Within HSE06, a chemically disordered alloy of PbSeS (S fraction 0.622) [Fm-3m] is found to have a computed band gap bowing parameter of 0.00 eV.